Calculated properties

Task: estimate the RPBE on r2SCAN+rVV10 geometries result for a short-circuited TiN(111)/Hf0.5Zr0.5O2(001)/TiN(111) capacitor with a polar Pca2_1 film and Ti-terminated electrodes (8 cation planes thick, ordered alloy, rock-salt TiN strained to fit the film, single domain, polarization counted from cubic fluorite, with Si in place of all the outermost cations at its top interface) (remark: not checked against measurements; an interface reacted).
Answer: difference between the polarities in the two interfaces' mean electron barrier (polarized up minus down) -0.29 eV and energy difference between the polarities (polarized up minus down) -0.01 J/m²